{"compound": "LiRbO", "space_group": "P4/nmm, no. 129", "method": "HSE06 hybrid DFT", "theoretical Eg [eV]": 1.85}